DFT results

Within r2SCAN, Ca2ScS3 [P-3m1] is found to have a position of the reflectivity dip of 560 nm and a reflectance at the dip minimum of 3 %.
Within r²SCAN+rVV10, K1 S6 Sb1 Te2 [R3] is found to have a splitting of the top two valence bands of 0.28 eV.
Within r2SCAN, Au1 Rh1 V1 [Cmcm] is found to have a plasma frequency ωp of 4.57 eV, a Fermi-surface rms average of vF of 4.52 ×10⁵ m/s, a ρ0 × λ of 11.3 ×10⁻¹⁶ Ω m², a smallest principal plasma frequency of 3.06 eV, a max. plasma freq. of 5.76 eV and a resistivity × MFP along the best axis of 6.76 ×10⁻¹⁶ Ω m².
Within r2SCAN, Ca1 Ge6 Rh4 [I4̄2m] is found to have a σ_abs/V for a small spherical nanoparticle in water at λ = 400–700 nm of 9.4 μm²/μm³ and a σ_abs/V for a small spherical nanoparticle in water at λ = 700–1350 nm of 4.3 μm²/μm³.